{"formula": "fluorinated m-HfO2(-111) slab with 18.3 F atoms per nm² of surface", "case": "surface Hf atom (bonded to 3 O, 4 F and H; 2.2 Å below the adsorbate-free surface's top heavy atom) beside intact adsorbed Si2H6, surface concentration Γ = 0.76 nm⁻²", "xc": "r2SCAN ΔSCF on r2SCAN+rVV10 geometries", "remark": "its lab check passed, but had no case like this; the surface is metastable, as it has a lower form; less sure, as electrons probably drifted into a level that the hole pulls down; less sure for a transition metal in a compound", "EB(Hf 4f7/2) − EB(substrate Hf 4f7/2) [eV]": 0.94, "core-hole screening contribution to the Hf 4f7/2 BE shift relative to the substrate signal [eV]": 0.18}
{"formula": "amorphous indium gallium zinc oxide with an atomic ratio of In:Ga:Zn = 2:1:3", "case": "In atom (bonded to 4 O and 1 H; to 5 O without the defect; 2.07 Å from the defect) at interstitial H (charge -1; as H on metal; nearest metals Ga at 1.6 Å, In at 2.1 Å, In at 2.9 Å, Zn at 3.4 Å and Ga at 3.7 Å)", "xc": "HSE06 on r2SCAN geometries", "remark": "such values missed their lab check, which had only other elements; a learned potential made the glass; usually not the lowest form at this charge; includes a lasting rearrangement of the glass; the sign means little, as η is near 1", "C_Q(¹¹⁵In) [MHz]": -178}
{"formula": "β-Si3N4(10-10) covered with NH2 (4.5 nm⁻²) and NH (4.5 nm⁻²)", "case": "band of the antisymmetric C-H stretch of CH3 bonded to N (the 3rd highest in wavenumber of 3 such; one mode per cell) at the reacting site after the step N-H* + Hf(NMe2)4 → N-Hf(NMe2)3* + HNMe2, in-plane cell area of 1.3 nm²", "xc": "r2SCAN+rVV10", "remark": "not checked against measurements; the product may have lower forms", "infrared intensity per cell for polarization perpendicular to the surface [km/mol]": 17}
{"formula": "Al_Cd-doped wurtzite CdS (P63mc, 1.39% of Cd sites, 2.8×10²⁰ cm⁻³)", "case": "periodically arranged neutral impurities, cell dimensions from r2SCAN+rVV10 for the undoped crystal, no spin-orbit interaction", "xc": "LAK on r2SCAN geometries", "remark": "not checked against measurements", "number of conduction electrons per impurity atom": 1}
{"formula": "amorphous indium gallium zinc oxide with an atomic ratio of In:Ga:Zn = 1:4:1", "case": "O atom (bonded to 2 In and 2 Zn; to 2 In and 1 Zn without the defect; 2.86 Å from the defect) at an O vacancy (charge 0; the missing O was bonded to 1 Ga and 2 Zn; nearest metals Zn at 1.5 Å, Ga at 1.7 Å, Zn at 1.9 Å, Ga at 3.2 Å and In at 3.6 Å)", "xc": "HSE06 on r2SCAN geometries", "remark": "such values missed their lab check; a learned potential made the glass; includes a lasting rearrangement of the glass", "C_Q (e²qQ/h) of ¹⁷O [MHz]": -3.48}
{"formula": "Mo(110) (clean)", "case": "band of the Al-C stretch of CH3 bonded to Al (one mode per cell) at the reacting site after the step AlMe3 → AlMe2* + Me*, in-plane cell area of 1.1 nm²", "xc": "DFT-PBEsol", "remark": "not checked against measurements; the product may have lower forms", "infrared intensity per cell for polarization perpendicular to the surface [km/mol]": 11}
{"formula": "indium zinc oxide (amorphous, 5 In per 1 Zn)", "case": "O atom (bonded to 3 In and 1 Zn; 3.23 Å from the defect) at interstitial H (charge -1; as a hydroxyl; nearest metals Zn at 2.3 Å, Zn at 2.6 Å, In at 2.7 Å, In at 2.7 Å and In at 3.0 Å)", "xc": "LAK on r2SCAN geometries", "remark": "such values missed their lab check; a learned potential made the glass; it may ionize in a larger cell; metals trap two of the electrons, and in HSE06 such forms are almost never as stable as charge +1; includes a lasting rearrangement of the glass", "C_Q (e²qQ/h) of ¹⁷O [MHz]": 1.86}
{"formula": "PbZrO3", "sg": "Pbam", "case": "Hf on Pb's site, on the 4g site with 4 O neighbours at a mean 2.50 Å", "xc": "DFT-HSE06", "remark": "a further charge may be stable", "most positive thermodynamically stable charge state [e]": 2, "lowest value of q among the stable charge states [e]": -1}
{"formula": "amorphous In-Ga-Zn oxide (In:Ga:Zn = 3:2:1)", "case": "Ga atom (bonded to 4 O; 3.74 Å from the defect) at an O vacancy (charge 0; the missing O was bonded to 3 In; nearest metals In at 1.7 Å, In at 2.0 Å, In at 2.3 Å, Ga at 3.0 Å and Ga at 3.5 Å)", "xc": "DFT-r2SCAN", "remark": "not checked against measurements; a learned potential made the glass; with the core hole its sign may differ", "initial-state contribution to the Ga 1s binding energy shift from the average over Ga atoms in the defect-free film [eV]": 0.34, "Ga 1s BE shift (initial state only, same atom, defective minus pristine) [eV]": 0.07}
{"formula": "interstitial H near the interface of pseudomorphic In0.5Ga0.5P on GaAs(001)", "case": "5.3 Å into the In0.5Ga0.5P from interface 1, bonded to 1 P at charge +1, bonded to 1 Ga at charge -1, Fermi level at the VBM of GaAs, against H2 molecules", "xc": "DFT-HSE06", "remark": "one site in one model; its depth differs with its charge; not checked against measurements", "formation energy of the defect with charge q = +1 [eV]": 0.64, "formation energy of the defect with charge q = -1 [eV]": 2.35}
{"formula": "Mn adatom on freestanding pristine 1H-WSe2 monolayer, biaxially stretched by 4%", "xc": "rev-vdW-DF2 on r2SCAN+rVV10 geometries", "remark": "not checked against measurements; a trap on the path costs more to leave; assumes that the spin changes freely", "penetration barrier through the sheet from the landing site [eV]": 0.38}
{"formula": "titanium silicon carbide", "sg": "P63/mmc, #194", "case": "Li_Si center", "xc": "RPBE on r2SCAN geometries", "remark": "not checked against measurements", "dissolution energy of Li with elemental bulk Li and Si as reference states [eV]": 1.32}